DFT-r2SCAN predicts that a neutral O vacancy in InSiAsO6 (P312) has a vacancy-induced Δμ_tot of 0.00 μB. DFT-r2SCAN gives the point defect V_Ga^{0} in Y4GaN3 (P6_3/mmc) a vacancy-induced Δμ_tot of 0.00 μB. r²SCAN+U predicts that the point defect V_O^{0} in K2Ni2Si2O7 (C2/m) has a vacancy-induced Δμ_tot of 0.00 μB. DFT-r2SCAN predicts that a neutral Cd vacancy in Cs2Cd3S4 (Ibam) has a vacancy-induced Δμ_tot of 0.00 μB. HSE06+D3 gives the point defect V_Se^{0} in MoSe2 (R3m) a vacancy-induced Δμ_tot of 0.00 μB. DFT-r2SCAN predicts that the point defect V_N^{0} in Ce3Si6N11 (P4bm) has a vacancy-induced Δμ_tot of 1 μB. DFT-r2SCAN gives the point defect Vac_Nb^{0} in Nb17V16Ge15 (Cm) a vacancy-induced Δμ_tot of 1.55 μB. DFT-r2SCAN gives the point defect V_N^{0} in Al20AsN19 (Pm) (remark: unsure) a vacancy-induced Δμ_tot of 0.00 μB. DFT-r2SCAN gives a neutral Co vacancy in Co21Cu6Al25Ge2 (R-3m) a vacancy-induced Δμ_tot of 0.39 μB. DFT-r2SCAN predicts that the point defect V_Mn^{0} in MnCo2Ni2Al5 (R-3m) has a vacancy-induced Δμ_tot of 5.91 μB. DFT-r2SCAN predicts that the point defect V_O^{0} in Sc6TeO12 (R-3) has a vacancy-induced Δμ_tot of 0.00 μB. DFT-r2SCAN gives the point defect V_Cd^{0} in Na2HgCd2Te4 (C2/c) a vacancy-induced Δμ_tot of 0.00 μB. DFT-r2SCAN predicts that the point defect V_Ga^{0} in GaAl3O6 (R3) has a vacancy-induced Δμ_tot of 3 μB. DFT-r2SCAN predicts that a neutral O vacancy in Ba2TiGe2O8 (P4bm) has a vacancy-induced Δμ_tot of 0.00 μB. DFT-r2SCAN predicts that a neutral Cu vacancy in Cu12Sb3AsS16 (Amm2) has a vacancy-induced Δμ_tot of 0.00 μB. DFT-r2SCAN gives the point defect V_O^{0} in CuSc3O6 (Ia-3) a vacancy-induced Δμ_tot of 0.00 μB. DFT-r2SCAN predicts that the point defect V_N^{0} in Ti25Mo5N29 (P4/m) has a vacancy-induced Δμ_tot of 0.00 μB. r²SCAN+U gives the point defect V_O^{0} in Mn8Sb15AsO33 (Pm) a vacancy-induced Δμ_tot of 0.00 μB. DFT-r2SCAN gives the point defect V_Al^{0} in ZrAl8C7 (R-3m) a vacancy-induced Δμ_tot of 1.15 μB. DFT-r2SCAN gives a neutral O vacancy in normal spinel Mg2SnO4 (Fd-3m) a vacancy-induced Δμ_tot of 0.00 μB. DFT-r2SCAN predicts that the point defect V_O^{0} in Ca2PbZrO6 (R-3) has a vacancy-induced Δμ_tot of 0.00 μB. DFT-r2SCAN gives the point defect V_Bi^{0} in La3Bi5O12 (I-43m) a vacancy-induced Δμ_tot of 1 μB. DFT-r2SCAN predicts that a neutral Ni vacancy in Hf3NiPt2 (Cmcm) has a vacancy-induced Δμ_tot of 0.00 μB. DFT-r2SCAN gives the point defect V_Cu^{0} in Pa2CuAu3 (Imm2) a vacancy-induced Δμ_tot of 0.09 μB. DFT-r2SCAN predicts that the point defect V_Cu^{0} in Cs3Cu6Ti2ReTe4Se8 (P1) has a vacancy-induced Δμ_tot of 0.93 μB. DFT-r2SCAN predicts that the point defect V_N^{0} in ScHf8Zr12Nb6N27 (Fm-3m) has a vacancy-induced Δμ_tot of 0.00 μB. DFT-r2SCAN gives the point defect V_Fe^{0} in FeCoPt (Imm2) a vacancy-induced Δμ_tot of -2.97 μB. DFT-r2SCAN gives the point defect V_Zn^{0} in ZnHfZrN3 (R3m) a vacancy-induced Δμ_tot of 0.00 μB. DFT-r2SCAN predicts that a neutral N vacancy in Hf5BN4 (I4/m) has a vacancy-induced Δμ_tot of 0.00 μB. DFT-r2SCAN predicts that the point defect V_Ga^{0} in zinc-blende GaAs has a vacancy-induced Δμ_tot of 0.00 μB. DFT-r2SCAN predicts that the point defect V_Te^{0} in Cs2Mo3Te4 (Pm-3m) has a vacancy-induced Δμ_tot of 0.00 μB. DFT-r2SCAN gives the point defect V_Sn^{0} in Ta5Sn2C4 (P-3m1) a vacancy-induced Δμ_tot of 0.00 μB.